DFT results

Compound, Case, Functional, Remark, Percentage of sites favoring the 0 charge state energetically [%], Percentage of sites favoring the +2 charge state energetically [%]
oxygen vacancy in amorphous tin–zinc oxide (Sn:Zn atomic ratio 1:1), "23 potential electron traps sampled, Fermi level at the conduction band bottom", HSE06 (relaxed in HSE06), a learned potential made the glass; not checked against measurements, 61, 39